First-principles data

Crystal & Symmetry & System & Functional & Remark & Result \\
\hline
double perovskite InO$_6$OsSr$_2$ & - & (001) face, terminated by O over 2 Sr, from the bulk band edges & HSE06 & - & electron affinity (EA) 1.2 eV \\
double perovskite IrO$_6$Sr$_2$Y & P2$_1$/c & (10-1) face, terminated by O over O and O & r2SCAN & - & out-of-plane displacement of outer oxygen atoms (positive away from the slab centre) -0.37 Å \\
orthorhombic Cd$_2$HgTe$_3$ & Cmc2$_1$ & interstitial Te & HSE06 & - & E(+/2+) - E$_{VBM}$ 0.28 eV; E$_{CBM}$ - E(+/2+) 0.78 eV; E(0/+) - E$_{VBM}$ 0.33 eV; E$_{CBM}$ - E(0/+) 0.73 eV \\
rock-salt SSc & Fm-3m & dilute C replacing S & r2SCAN & with a chemical potential of -4.1 eV for the replaced atom & solution energy E$_{sol}$ (elemental solute reference) -2.24 eV \\
rhombohedral InO$_6$Y$_3$ & R-3 & Y vacancy defect & r²SCAN with HSE06 band edges & - & full width at half maximum of the emission band at 300 K for electron capture at charge -2 0.65 eV \\
monoclinic ZrO2 & P21/c & Si on Zr's site next to a vacancy of O & HSE06 & - & E(0/2+) - E$_{VBM}$ 4.03 eV; E$_{CBM}$ - E(0/2+) 1.17 eV; E(-/0) - E$_{VBM}$ 4.53 eV; E$_{CBM}$ - E(-/0) 0.68 eV; E(2-/-) - E$_{VBM}$ 5.01 eV; E$_{CBM}$ - E(2-/-) 0.20 eV \\
orthorhombic AsInSe$_3$ & Cmc2$_1$ & As on the In site, in the growth that favours it most & r²SCAN+rVV10 with HSE06 band edges & further charges may be stable & formation energy for E$_F$ in the middle of the band gap 0.26 eV \\
cubic Al$_{18}$Mg$_3$Ti$_2$ & Fd-3m & (110) face, terminated by 1.5 Al (out of 5 Al) over a half-occupied layer of MgTi, 2 Al, 3.5 Al (out of 5 Al) and Mg$_2$TiAl$_4$ & r2SCAN & - & E$_{surf}$ 1.4 J m-2 \\